| Formula | Case | Functional | Remark | ΔBE(Ta 4f7/2) vs. the substrate peak [eV] | ΔBE_initial(Ta 4f7/2) vs. substrate peak [eV] | Final-state (screening) contribution to the Ta 4f7/2 binding energy shift from the substrate line [eV] |
|---|---|---|---|---|---|---|
| bare θ-TaN(0001), ending in Ta | surface Ta atom (bonded to H and 3 N, and to 2 C and S of the adsorbate; 0.1 Å above the adsorbate-free surface's top heavy atom) beside reacted EtSH (split into C2H5 (on Ta), S (on Ta) and H (on Ta)), coverage 1.12 per nm² | r²SCAN ΔSCF on r²SCAN+rVV10 geometries | its lab check passed, but had no case like this; the surface is metastable, as it has a lower form; other products may be lower | -0.29 | 0.04 | -0.33 |